Crystal	Space group	Functional	Result
rhombohedral SnSb₂Te₄	R-3m	r2SCAN	calculated electronic band gap 0.24 eV
tetragonal AgO₄I	I-42m	vdW-DF-C09	heat of formation 0.03 eV/atom